{"compound": "SrMg2Ga2", "space_group": "I4/mmm", "method": "PBEsol", "net magnetic moment μ [μ_B/atom]": 0.00}
{"compound": "Mg₃Ga₄Se₉", "space_group": "P-3m1", "method": "r2SCAN+rVV10", "net magnetic moment μ [μ_B/atom]": 0.00}
{"compound": "CuAlBr₄", "space_group": "P-42c", "method": "r2SCAN+D4", "net magnetic moment μ [μ_B/atom]": 0.00}
{"compound": "BaSrNH", "space_group": "R-3m", "method": "r2SCAN+rVV10", "net magnetic moment μ [μ_B/atom]": 0.00}
{"compound": "Ca₂TaN₃", "space_group": "C2/m", "method": "r2SCAN", "net magnetic moment μ [μ_B/atom]": 0.00}
{"compound": "LiGeBS₄", "space_group": "I-4", "method": "r2SCAN+rVV10", "net magnetic moment μ [μ_B/atom]": 0.00}
{"compound": "Y2S3", "space_group": "R-3c", "method": "r2SCAN", "net magnetic moment μ [μ_B/atom]": 0.00}
{"compound": "ZrTaTe₆", "space_group": "P2₁/m", "method": "r2SCAN+rVV10", "net magnetic moment μ [μ_B/atom]": 0.00}
{"compound": "AuBr₂Cl", "space_group": "I4/mcm", "method": "r2SCAN+rVV10", "net magnetic moment μ [μ_B/atom]": 0.00}
{"compound": "KOCN", "space_group": "R3m", "method": "LDA", "net magnetic moment μ [μ_B/atom]": 0.00}
{"compound": "BiPtSe", "space_group": "P2₁3", "method": "r2SCAN+rVV10", "net magnetic moment μ [μ_B/atom]": 0.00}
{"compound": "YbZr₃Cu₂", "space_group": "P4/mmm", "method": "PBE", "net magnetic moment μ [μ_B/atom]": 0.00}